BaZnF4 (Cmc21) by r2SCAN+rVV10 -> static dielectric constant 11.4